Simulation summary

Q: What does DFT-r2SCAN give for ErMgRuH6 (space group F-43m)?
A: The H-s PDOS at EF is 0.041 per eV per atom of any kind.

Q: What does DFT-r2SCAN give for YRuCdH6 (space group F-43m)?
A: The H-s PDOS at EF is 0.087 per eV per atom of any kind.